DD-PBE0 on HSE06 geometries predicts that a lanthanum–hydrogen defect pair (La_Zr–H_i) in m-ZrO2 (charge -1, spin 1/2, about C1 symmetry, nucleus: Zr with 7 O at 2.06 to 2.28 Å, 3.58 Å from the atom with the most spin) (remark: hardly checked against measurements for such a metal; this charge is never the stable one; the orbital term is left out, and may be large; the isotropic part lacks core polarization) has an anisotropic component (A∥ − A_iso)/2 of the ⁹¹Zr hyperfine tensor of 0.67 MHz.